Simulation summary

With LAK on r2SCAN geometries, we obtain for a Zn atom (bonded to 3 O; to 4 O without the defect; 1.38 Å from the defect) at an O vacancy (charge 0; the missing O was bonded to 2 Ga and 1 Zn; nearest metals Zn at 1.4 Å, Ga at 1.6 Å, Ga at 2.6 Å, Ga at 3.2 Å and Zn at 3.5 Å) in amorphous InGaZnO4 quenched at 3 K/ps (remark: such values missed their lab check; a learned potential made the glass; the sign means little, as η is near 1) a ⁶⁷Zn quadrupolar coupling constant C_Q of -9.2 MHz.